First-principles data

monoclinic HfO2 in P21/c, H on O's site, threefold O site, charge +1, no free-carrier scattering, 1e20 defects/cm³
functional: PBEsol (partly with r2SCAN force constants) + T-matrix and Boltzmann transport
remark: the same calculation in r2SCAN missed its lab check on dopants that give free carriers; the defect's scattering is probably a little low; the host's anharmonic force constants fit less well than usual
mean phonon-defect scattering rate from the force-constant change alone (1.5 THz): 1.1 ns⁻¹
mean phonon-defect scattering rate from the force-constant change alone (2 THz): 4.2 ns⁻¹
mean phonon-defect scattering rate from the force-constant change alone (3 THz): 18 ns⁻¹
mean phonon-defect scattering rate from the force-constant change alone (4 THz): 27 ns⁻¹
mean phonon-defect scattering rate from the force-constant change alone (6 THz): 53 ns⁻¹
mean phonon-defect scattering rate from the force-constant change alone (8 THz): 81 ns⁻¹

the gas-phase ion-pair formation e⁻ + IrMeF → IrMe⁺ + F⁻ + e⁻
functional: PBE0-D3(BJ)//ωB97X-D3(BJ)
remark: not checked against measurements; a ground state's spin is unsure
thermochemical threshold energy at 0 K: 9.02 eV

PF$_{3}$ on Rh(111) with 6.0 preadsorbed Cl atoms per nm², 1.01 nm² cell
functional: r2SCAN+rVV10//rev-vdW-DF2
remark: the same calculation in rev-vdW-DF2 missed its lab check on clean surfaces; the slab's lower magnetic state isn't used
adsorption energy (negative if bound): -2.11 eV
change in adsorption energy from the clean surface (positive if weaker): 0.16 eV

monoclinic HfO$_{2}$ (P21/c) alloyed with Y and Ta at 6.25% and 6.25% of the metal sites, respectively, stress-free, one quasi-random Hf28Y2Ta2O64 cell
functional: r2SCAN+rVV10
mean Born effective charge of Y: 3.95 e
mean Born effective charge of Hf: 5.15 e
mean Born effective charge of Ta: 6.20 e
mean Born effective charge of O: -2.57 e